DFT results

Compound & Symmetry & Functional & Result \\
\hline
CoAl$_6$Si$_2$ & P$\bar{6}$2m & r2SCAN & λ⟨ω²⟩ (r2SCAN, with any SOC correction) 227 meV²; logarithmic average phonon frequency ω$_{log}$ 22.3 meV \\
NiCu$_3$ & Pm$\bar{3}$m & r2SCAN & λ⟨ω²⟩ (r2SCAN, with any SOC correction) 51 meV²; logarithmic average phonon frequency ω$_{log}$ 18.3 meV \\
Ir2Pt & P-3m1 & Eliashberg theory (on r2SCAN's linear response, with PBEsol's spin-orbit correction) & λ⟨ω²⟩ (r2SCAN, with any SOC correction) 130 meV²; logarithmic moment ω$_{log}$ of the Eliashberg spectral function at the r2SCAN level, after any spin-orbit correction 15.2 meV \\
VMo$_7$ & P4/mmm & r2SCAN & λ⟨ω²⟩ (r2SCAN, with any SOC correction) 216 meV²; logarithmic moment ω$_{log}$ of the Eliashberg spectral function at the r2SCAN level, after any spin-orbit correction 24.1 meV \\